First-principles data

crystal & symmetry & system & method & remark & result \\
\hline
Zr$_2$Ir$_3$CuSi$_4$ & P$\bar{4}$m2 & - & PBEsol & - & N(E) within ~0.2 eV of E$_F$ 0.429 states/eV per atom \\
Rh2CoAl3 & P4/mmm & - & LAK & doubtful: it includes the strain energy of another functional's geometry & ΔH$_f$ -0.89 eV/atom \\
Rb$_4$HgP$_2$ & R$\bar{3}$m & in the unit cell of K$_4$HgP$_2$ & vdW-DF-cx & - & calculated lowest direct bandgap 1.372 eV \\
Rh$_5$Al$_3$ & Cmmm & +2% (010) biaxial strain, out-of-plane dimension fixed & r2SCAN & - & average nearest-neighbor distance ⟨d$_{NN}$⟩ 2.595 angstrom; shortest Rh–neighbor distance in the first coordination shell 2.547 angstrom; longest Rh–neighbour distance in the first coordination sphere 3.250 angstrom \\